Calculated properties

SnAl₃Ta₂ (Fmmm) / vdW-DF-cx (remark: doubtful: it includes the strain energy of another functional's geometry) / ΔE_f 0.08 eV per atom
Li6NI3 (P-3m1) / PBEsol / ΔE_f -0.97 eV per atom
Mo₂VS₃Se₃ (P3m1) / optB88-vdW (remark: doubtful: it includes the strain energy of another functional's geometry) / ΔE_f -0.70 eV per atom
NaCaIrH6 (F-43m) / LDA / ΔE_f -0.70 eV per atom
ordered Mg₀.₅Cd₀.₅S (P1) / r²SCAN+D3(BJ) (remark: doubtful: it includes the strain energy of another functional's geometry) / ΔE_f -1.22 eV per atom
Y₃B₂ (R3̄m) / HSE06+D3(BJ) / ΔE_f 0.12 eV per atom
Cu₆Sc₃In₂Mg (Immm) / HSE06 / ΔE_f -0.33 eV per atom
ordered Sc₀.₅In₀.₁₂₅Al₀.₃₇₅N (R3m) / LDA (remark: doubtful: it includes the strain energy of another functional's geometry) / ΔE_f -1.69 eV per atom
ordered Cs₀.₂₅K₀.₂₅Rb₀.₅MgSb (I4mm) / PBEsol / ΔE_f -0.59 eV per atom
chalcopyrite MgSiN₂ / PBEsol / ΔE_f -1.29 eV per atom
Ag₂CaSeTe (P3m1) / HSE06 / ΔE_f -0.91 eV per atom
AlCoIrHf (F4̄3m) / r2SCAN / ΔE_f -0.87 eV per atom
SnPbK₂As₂ (P3m1) / PBEsol / ΔE_f -0.35 eV per atom
elpasolite Rb2KGaF6 (Fm-3m) / LDA (remark: doubtful: it includes the strain energy of another functional's geometry) / ΔE_f -2.99 eV per atom
PbBaSe₃ (C2/m) / HSE06 / ΔE_f -1.00 eV per atom
K₂SiCl₆ (Fm3̄m) / WC / ΔE_f -1.72 eV per atom
PbFCl-type LaSeF (P4/nmm) / LDA / ΔE_f -3.14 eV per atom
V₃NbO₁₀ (Pm) / r²SCAN+D3(BJ) / ΔE_f -2.52 eV per atom
AlSc2In (P4/mmm) / r2SCAN / ΔE_f -0.50 eV per atom
RuPt₂Mo₄Nb (P4̄m2) / HSE06 / ΔE_f -0.24 eV per atom
ordered Cs₀.₄Li₀.₆I (C2/m) / WC (remark: doubtful: it includes the strain energy of another functional's geometry) / ΔE_f -1.51 eV per atom
NbZr₂N₃ (P3̄m1) / PET-OMat-S (machine-learned potential) / ΔE_f -1.53 eV per atom
CoNb₄ (I4/m) / PET-OMat-S (machine-learned potential) / ΔE_f 0.04 eV per atom
Hf2MoCu (P4/mmm) / r2SCAN / ΔE_f -0.12 eV per atom